Calculated properties

DFT (LDA) predicts that Pt2AuIn (P4/mmm) has a volume of 16.2 Å³ per atom. DSH+SOC gives Ba4Y3LuO10 (Cm) a calculated band gap of 5.57 eV.